Simulation summary

compound & system & functional & remark & effective thin-film piezoelectric coefficient d33,f (substrate-clamped, along the surface normal) [pm/V] \\
\hline
wurtzite ZnO containing 25 at.% calcium relative to total cations & (0001) film at +2% biaxial strain, one quasi-random Zn36Ca12O48 cell, single domain & r²SCAN+rVV10 & this method missed its lab check & 15.40 \\
wurtzite ZnO with Cd on 8.33% of the cation sites & (0001) film at -3% biaxial strain, one quasi-random Zn44Cd4O48 cell, single domain & r2SCAN & the same calculation in r2SCAN+rVV10 missed its lab check & 3.56 \\